Ba4Sn11IrO16 (P1, triclinic), (010) surface plane / r2SCAN / surface energy 0.42 J/m2
BiAuO2 (R-3m), (01-12) surface / r2SCAN / surface energy 0.03 J/m2
Cu2FeO4 (Imma), (013) surface / r2SCAN+U+rVV10 (remark: may be polar) / surface energy 1.32 J/m2
WC-type VN (P-6m2), (11-22) surface / r2SCAN / surface energy 3.36 J/m2
In24Al7SbN32 (P1, triclinic), (1-10) surface plane / r2SCAN / surface energy 1.39 J/m2
SrLaNi8B2 (P6/mmm, hexagonal), (11-20) surface plane, NSP calculation / PBEsol / surface energy 1.98 J/m2
ThFe4Co (P-6m2, hexagonal), (11-21) surface plane / r2SCAN / surface energy 1.99 J/m2
ScTaRu2 (Fm-3m), (211) surface / r2SCAN+rVV10 / surface energy 3.11 J/m2
Sc2Ni3Ir (R-3m, rhombohedral), (11-26) surface plane, NSP calculation / r2SCAN / surface energy 2.16 J/m2
Pd4SiSb (Pnma, orthorhombic), (102) surface plane / r2SCAN / surface energy 1.13 J/m2
Mn4Fe3Ga2 (P-1, triclinic), (01-1) surface plane / r2SCAN / surface energy 1.73 J/m2
Ag2SiTeS2 (Imm2, orthorhombic), (121) surface plane / r2SCAN+rVV10 (remark: may be polar) / surface energy 0.45 J/m2